TaRh (P4/nmm), neutral Rh-site vacancy, 32-atom cell, Rh-rich by DFT-HSE06 (remark: doubtful: it includes the strain energy of another functional's geometry) -> defect formation energy 2.15 eV